zircon-type ZrSiO<sub>4</sub>, P<sub>Si</sub>, charge -1, atom: P with 3 O at 1.56 to 1.59 Å and 1 Si at 2.32 Å, part of the defect / DFT (r2SCAN) / ground-state partial charge on phosphorus from Bader analysis 2.30 e
zinc-blende InP in F-43m, P on In's site next to P on In's site, charge 0, atom: P with 4 P at 2.25 to 2.82 Å, part of the defect / DFT (r2SCAN) / ground-state partial charge on phosphorus from Bader analysis 0.09 e / Bader charge difference Δq of P (defective minus pristine crystal) 0.91 e
Ti<sub>2</sub>AlC in P6<sub>3</sub>/mmc, one P atom captured by the C monovacancy, P next to 6 Ti / DFT (r2SCAN) / QTAIM atomic charge q(P) -1.66 e / V<sub>Bader</sub>(P) 18.3 Å^3
cubic GaP, Tc replacing Ga, charge 0, atom: P with 1 Tc at 2.29 Å and 3 Ga at 2.38 Å, 2.3 Å from the defect / DFT (r2SCAN) / ground-state partial charge on phosphorus from Bader analysis -0.67 e / Bader charge difference Δq of P (defective minus pristine crystal) 0.13 e
amorphous Al2O3 with 7.2 OH per nm², P atom (bonded to 3 O and C) of intact adsorbed BuPO3H2, coverage 0.45 per nm² / r2SCAN on r2SCAN+rVV10 geometries (remark: one small patch, and a learned potential made the glass; the surface is metastable, as it has a lower form) / initial-state Bader charge of P (no core hole) 3.50 e / Bader charge of P with the core hole (hole charge included) 2.81 e / adsorbate Bader electron gain in the core-hole state (overstates charge transfer) 0.14
Ru in P6<sub>3</sub>/mmc, P<sub>Ru</sub>, 96-site supercell / DFT (r2SCAN) / QTAIM atomic charge q(P) -0.35 e / closest P-Ru contact 2.63 Å / displacement of P from the ideal lattice site 0.00 Å / coordination number of P 12 / relaxation volume ΔV<sub>rel</sub> -1.3 Å^3 / minimum eigenvalue of the force-dipole tensor -2.8 eV
Ni<sub>2</sub>Al<sub>3</sub> in P-3m1, one P atom captured by the Al monovacancy, the lowest of the inequivalent Al sites, P next to 5 Ni and 6 Al / DFT (r2SCAN) / QTAIM atomic charge q(P) -0.78 e / V<sub>Bader</sub>(P) 18.7 Å^3